Calculated properties

## α-cristobalite SiO2(101) with 4.9 single silanols per nm², C atom (in C4H9AlO; bonded to 3 H and Al) of the adsorbed product of the step O-AlMe(OiPr)* + H → O-AlMe(OCMe2)* + H2 (earlier: AlMe2(OiPr) monomer binds at O-H and loses Me as CH4), coverage 0.61 per nm²
r2SCAN ΔSCF on r2SCAN+rVV10 geometries results
remark: its lab check passed, but had no case like this; the product may have lower forms
C 1s BE (vs. E_vac of the adsorbate-free surface, one-point calibration to experiment): 289.00 eV

## bare (0001)-oriented ruthenium surface, C atom (in C3NiO3; bonded to O and Ni, and to Ru of the surface; one of 2 alike) of the adsorbed product of the step Ni(CO)4 → Ni(CO)3* + CO*, coverage = 0.99/nm2
RPBE ΔSCF on r2SCAN+rVV10 geometries results
remark: its lab check passed, but had no case like this; the product may have lower forms
C 1s BE (vs. EF, one-point calibration to experiment): 285.50 eV

## hydroxylated (-111) face of monoclinic-phase HfO2 bearing 2.3 terminal and 2.3 bridging OH groups per square nanometer, C atom (bonded to 3 H and Ga; C-Ga 1.99 Å; one of 2 alike) of intact adsorbed GaMe3, coverage = 0.76/nm2
HSE06 ΔSCF on r2SCAN+rVV10 geometries results
remark: its lab check passed, but had no case like this
C 1s BE (vs. E_vac of the adsorbate-free surface, one-point calibration to experiment): 288.36 eV

## pristine p(2×2)-reconstructed Si(100) with buckled dimers, C atom (bonded to 2 H and 2 C) of intact adsorbed EtCOOH, coverage = 0.85/nm2
PBEsol ΔSCF on r2SCAN+rVV10 geometries results
C 1s BE (vs. E_vac of the adsorbate-free surface, one-point calibration to experiment): 289.52 eV

## F-terminated amorphous Al2O3 (7.2 F nm⁻²), C atom (bonded to 3 H and O) of intact adsorbed MeOH, coverage = 0.90/nm2
r2SCAN ΔSCF on r2SCAN+rVV10 geometries results
remark: its lab check passed, but had no case like this; one small patch, and a learned potential made the glass; the surface is metastable, as it has a lower form
C 1s BE (vs. E_vac of the adsorbate-free surface, one-point calibration to experiment): 293.66 eV

## 0.5 ML O(3-fold hollow)/Mo(110)-(2×1), C atom (bonded to H, 2 C and Co; one of 5 alike) of intact adsorbed CoCp(CO)2, coverage = 0.89/nm2
PBEsol ΔSCF on r2SCAN+rVV10 geometries results
remark: its lab check passed, but had no case like this
C 1s BE (vs. EF, one-point calibration to experiment): 284.42 eV